{"compound": "the gas-phase ligand exchange RhCl3 + Si(CH3)3(N(CH3)2) → Rh(N(CH3)2)Cl2 + SiCl(CH3)3", "method": "transition-state theory with Eckart tunneling on ωB97M-V//ωB97X-D3(BJ)", "remark": "not checked against measurements; in ωB97M-V at 300 °C it's limited by collisions, so only an upper bound; a ground state's spin is unsure; needs a change of spin, so may be far slower; overstated, as the saddle lies below the reactants", "log10 of the reaction probability per collision (100 °C, singlet path, high-pressure limit)": 0.0, "log10 of the reaction probability per collision (200 °C, singlet path, high-pressure limit)": 0.0, "log10 of the reaction probability per collision (300 °C, singlet path, high-pressure limit)": -0.1, "log10 of the reaction probability per collision (400 °C, singlet path, high-pressure limit)": -0.7}
{"compound": "gas-phase ligand exchange Ti(CH3)2Cp2 + Si2H6 → TiH(CH3)Cp2 + CH3SiH2SiH3", "method": "transition-state theory with Eckart tunneling on ωB97M-V//ωB97X-D3(BJ)", "remark": "not checked against measurements", "log10 of the reaction probability per collision (100 °C, high-pressure limit)": -24.7, "log10 of the reaction probability per collision (200 °C, high-pressure limit)": -20.9, "log10 of the reaction probability per collision (300 °C, high-pressure limit)": -18.3, "log10 of the reaction probability per collision (400 °C, high-pressure limit)": -16.6}
{"compound": "gas-phase addition reaction of WOCl4 with H2S giving W(OH)(SH)Cl4", "method": "transition-state theory with Eckart tunneling on ωB97M-V//ωB97X-D3(BJ)", "remark": "not checked against measurements; may be far slower at low pressure", "log10 of the reaction probability per collision (100 °C, high-pressure limit)": -20.4, "log10 of the reaction probability per collision (200 °C, high-pressure limit)": -17.1, "log10 of the reaction probability per collision (300 °C, high-pressure limit)": -14.9, "log10 of the reaction probability per collision (400 °C, high-pressure limit)": -13.2}
{"compound": "homogeneous gas-phase protolytic reaction between TaCl4F and HF producing TaCl3F2 and HCl", "method": "transition-state theory with Eckart tunneling on ωB97M-V//ωB97X-D3(BJ)", "remark": "this method missed its lab check on rates; overstated, as the saddle lies below the reactants", "log10 of the reaction probability per collision (100 °C, high-pressure limit)": -2.9, "log10 of the reaction probability per collision (200 °C, high-pressure limit)": -3.0, "log10 of the reaction probability per collision (300 °C, high-pressure limit)": -3.1, "log10 of the reaction probability per collision (400 °C, high-pressure limit)": -3.2}
{"compound": "gas-phase protolysis Ru(C2H5)Cp(CO)2 + CH3SH → Ru(CH3S)Cp(CO)2 + C2H6", "method": "transition-state theory with Eckart tunneling on ωB97M-V//ωB97X-D3(BJ)", "remark": "this method missed its lab check on rates", "log10 of the reaction probability per collision (100 °C, high-pressure limit)": -31.2, "log10 of the reaction probability per collision (200 °C, high-pressure limit)": -25.8, "log10 of the reaction probability per collision (300 °C, high-pressure limit)": -22.2, "log10 of the reaction probability per collision (400 °C, high-pressure limit)": -19.7}
{"compound": "the gas-phase ligand exchange GaF3 + SiH2I2 → GaF2I + SiH2FI", "method": "transition-state theory with Eckart tunneling on ωB97M-V//ωB97X-D3(BJ)", "remark": "not checked against measurements; overstated, as the saddle lies below the reactants", "log10 of the reaction probability per collision (100 °C, high-pressure limit)": -0.1, "log10 of the reaction probability per collision (200 °C, high-pressure limit)": -0.7, "log10 of the reaction probability per collision (300 °C, high-pressure limit)": -1.4, "log10 of the reaction probability per collision (400 °C, high-pressure limit)": -1.9}
{"compound": "gas-phase oxidative addition of HCl to Mo(C6H6)(CO)2 to form MoH(C6H6)Cl(CO)2", "method": "transition-state theory with Eckart tunneling on ωB97M-V//ωB97X-D3(BJ)", "remark": "this method missed its lab check on rates; in ωB97M-V at 300 °C it's limited by collisions, so only an upper bound; part of the path wasn't followed, so the barrier may be higher; overstated, as the saddle lies below the reactants; may be far slower at low pressure", "log10 of the reaction probability per collision (100 °C, high-pressure limit)": 0.0, "log10 of the reaction probability per collision (200 °C, high-pressure limit)": 0.0, "log10 of the reaction probability per collision (300 °C, high-pressure limit)": 0.0, "log10 of the reaction probability per collision (400 °C, high-pressure limit)": -0.1}
{"compound": "gas-phase ligand exchange Ti(CH3)2Cp2 + AlH3 → TiH(CH3)2Cp + AlH2Cp", "method": "transition-state theory with Eckart tunneling on ωB97M-V//ωB97X-D3(BJ)", "remark": "not checked against measurements", "log10 of the reaction probability per collision (100 °C, high-pressure limit)": -10.8, "log10 of the reaction probability per collision (200 °C, high-pressure limit)": -9.6, "log10 of the reaction probability per collision (300 °C, high-pressure limit)": -8.7, "log10 of the reaction probability per collision (400 °C, high-pressure limit)": -8.1}
{"compound": "homogeneous gas-phase protolytic reaction between Sn(CH3)3Cl and HCl producing Sn(CH3)2Cl2 and CH4", "method": "transition-state theory with Eckart tunneling on ωB97M-V//ωB97X-D3(BJ)", "remark": "this method missed its lab check on rates", "log10 of the reaction probability per collision (100 °C, high-pressure limit)": -15.7, "log10 of the reaction probability per collision (200 °C, high-pressure limit)": -13.3, "log10 of the reaction probability per collision (300 °C, high-pressure limit)": -11.7, "log10 of the reaction probability per collision (400 °C, high-pressure limit)": -10.6}
{"compound": "ligand redistribution Ti(CH3)Cl3(g) + SiH(CH3)3(g) → TiH(CH3)Cl2(g) + SiCl(CH3)3(g)", "method": "transition-state theory with Eckart tunneling on ωB97M-V//ωB97X-D3(BJ)", "remark": "not checked against measurements", "log10 of the reaction probability per collision (100 °C, high-pressure limit)": -19.9, "log10 of the reaction probability per collision (200 °C, high-pressure limit)": -17.0, "log10 of the reaction probability per collision (300 °C, high-pressure limit)": -15.1, "log10 of the reaction probability per collision (400 °C, high-pressure limit)": -13.7}
{"compound": "protolysis reaction Ti(CH3)Cl3(g) + (CH3)2NNH2(g) → Ti(CH3N(CH3)NH)Cl3(g) + CH4(g)", "method": "transition-state theory with Eckart tunneling on ωB97M-V//ωB97X-D3(BJ)", "remark": "this method missed its lab check on rates", "log10 of the reaction probability per collision (100 °C, high-pressure limit)": -12.4, "log10 of the reaction probability per collision (200 °C, high-pressure limit)": -11.3, "log10 of the reaction probability per collision (300 °C, high-pressure limit)": -10.5, "log10 of the reaction probability per collision (400 °C, high-pressure limit)": -9.9}
{"compound": "gas-phase ligand exchange Pt(MeCp)(CH3)3 + Al(C2H5)3 → Pt(C2H5)(MeCp)(CH3)2 + Al(C2H5)2(CH3)", "method": "transition-state theory with Eckart tunneling on ωB97M-V//ωB97X-D3(BJ)", "remark": "not checked against measurements; a lower saddle may exist", "log10 of the reaction probability per collision (100 °C, high-pressure limit)": -18.6, "log10 of the reaction probability per collision (200 °C, high-pressure limit)": -16.4, "log10 of the reaction probability per collision (300 °C, high-pressure limit)": -14.9, "log10 of the reaction probability per collision (400 °C, high-pressure limit)": -13.8}
{"compound": "homogeneous gas-phase protolytic reaction between SiCl4 and HBr producing SiBrCl3 and HCl", "method": "transition-state theory with Eckart tunneling on ωB97M-V//ωB97X-D3(BJ)", "remark": "this method missed its lab check on rates", "log10 of the reaction probability per collision (100 °C, high-pressure limit)": -27.7, "log10 of the reaction probability per collision (200 °C, high-pressure limit)": -22.6, "log10 of the reaction probability per collision (300 °C, high-pressure limit)": -19.2, "log10 of the reaction probability per collision (400 °C, high-pressure limit)": -16.8}
{"compound": "protolysis reaction Al(CH3)3(g) + (CH3)2NNH2(g) → Al(CH3N(CH3)NH)(CH3)2(g) + CH4(g)", "method": "transition-state theory with Eckart tunneling on ωB97M-V//ωB97X-D3(BJ)", "remark": "this method missed its lab check on rates", "log10 of the reaction probability per collision (100 °C, high-pressure limit)": -7.5, "log10 of the reaction probability per collision (200 °C, high-pressure limit)": -7.2, "log10 of the reaction probability per collision (300 °C, high-pressure limit)": -7.0, "log10 of the reaction probability per collision (400 °C, high-pressure limit)": -6.8}
{"compound": "the gas-phase addition RuOF4 + SiH2Cl2 → Ru(SiH2ClO)ClF4", "method": "transition-state theory with Eckart tunneling on ωB97M-V//ωB97X-D3(BJ)", "remark": "not checked against measurements; spin-contaminated; part of the path wasn't followed, so the barrier may be higher; needs a change of spin, so may be far slower; may be far slower at low pressure; a path in another spin may be far faster", "log10 of the reaction probability per collision (100 °C, singlet path, high-pressure limit)": -26.5, "log10 of the reaction probability per collision (200 °C, singlet path, high-pressure limit)": -22.0, "log10 of the reaction probability per collision (300 °C, singlet path, high-pressure limit)": -19.0, "log10 of the reaction probability per collision (400 °C, singlet path, high-pressure limit)": -16.9}
{"compound": "gas-phase ligand exchange Ti(N(CH3)2)2Cl2 + Al(CH3)3 → Ti(N(CH3)2)2(CH3)Cl + Al(CH3)2Cl", "method": "transition-state theory with Eckart tunneling on ωB97M-V//ωB97X-D3(BJ)", "remark": "not checked against measurements; overstated, as the saddle lies below the reactants", "log10 of the reaction probability per collision (100 °C, high-pressure limit)": -4.6, "log10 of the reaction probability per collision (200 °C, high-pressure limit)": -5.0, "log10 of the reaction probability per collision (300 °C, high-pressure limit)": -5.3, "log10 of the reaction probability per collision (400 °C, high-pressure limit)": -5.4}
{"compound": "RhH(CO)4 + SiF2 → Rh(SiHF2)(CO)4 (insertion, gas phase)", "method": "transition-state theory with Eckart tunneling on ωB97M-V//ωB97X-D3(BJ)", "remark": "this method missed its lab check on rates; may be far slower at low pressure", "log10 of the reaction probability per collision (100 °C, high-pressure limit)": -19.9, "log10 of the reaction probability per collision (200 °C, high-pressure limit)": -16.8, "log10 of the reaction probability per collision (300 °C, high-pressure limit)": -14.8, "log10 of the reaction probability per collision (400 °C, high-pressure limit)": -13.4}